Computed values

A sheet of HfSn2S2Se4 was studied in LDA, where its ionization energy equals 6.09 eV.
Within r2SCAN, Ba1 Ir1 Ta1 [P4/nmm, tetragonal] is found to have a DOS within ~0.4 eV of E_F of 0.865 states/eV per atom.
A neutral Zr monovacancy (V_{Zr}) (site 1 of 3) in S3 Zr2 [C2/m, monoclinic] (supercell of 30 atoms) was studied in r2SCAN, where its average outward displacement of the defect's nearest neighbors equals -0.007 Å and its maximum atomic displacement in the host lattice equals 0.148 Å.
Within PET-OMat-S (machine-learned potential), Hf1 Si3 Ta4 [I4/mcm, tetragonal] is found to have a Hill-averaged shear modulus G_H of 103.0 GPa, a polycrystalline Young's modulus (Hill) of 262.0 GPa, an elastic constant C11 of 384.0 GPa, an elastic constant C12 of 111.5 GPa, an elastic constant C13 of 116.9 GPa and an elastic constant C33 of 275.7 GPa.
Pt4 Yb3 [R-3, rhombohedral] was studied in SCAN+rVV10, where its DOS within ~0.4 eV of E_F equals 0.496 states/eV per atom.
Within r2SCAN+rVV10, the (110) face of Mn1 Sn4 Te5 [I4, tetragonal] (13.8-Å-thick slab) (remark: not the ground state) is found to have a maximum spin magnetic moment on a single atom of 4.545 Bohr magnetons.
The (001) face of C5 Ta4 Zr1 [I4/mmm, tetragonal] (11.2-Å-thick slab) was studied in r2SCAN+SOC, where its work function Φ equals 3.51 eV. Measurements on Ta0.8Zr0.2C (alloy) find a work function of 4.01 eV (polycrystal, 1800 K, effective work function for A = 120 A/cm2/K2, vacuum hot-pressed, thermionic emission).
A film with its surfaces parallel to the (110) planes of Bi1 Ga1 Sn1 (ca. 12 Å thick, outermost gallium exchanged for zinc) was studied in HSE06, where its calculated energy band gap equals 0.00 eV.